PBEsol run on Ag1 Bi2 Cu1 Ni4 (Pm, #6) finished: average nearest-neighbor distance at the 12-coordinate Bi site = 3.047 Å